DFT results

Task: estimate the LAK ΔSCF on r2SCAN geometries result for an In atom (neighbours O at 2.07, 2.08, 2.10, 2.13 and 2.23 Å; nearest metal Zn at 3.05 Å; 2.74 Å from the defect) at interstitial H (charge +1; as a hydroxyl; nearest metals In at 2.6 Å, Ga at 2.7 Å, In at 2.7 Å, In at 2.9 Å and In at 3.0 Å) in amorphous multicomponent oxide with In, Ga and Zn cations in a mole ratio of 3:1:1 (remark: not checked against measurements; a learned potential made the glass; without the cell's charged background, about 0.2 eV higher per unit of positive charge).
Answer: In 3d binding energy relative to the average for indium in the defect-free film 0.49 eV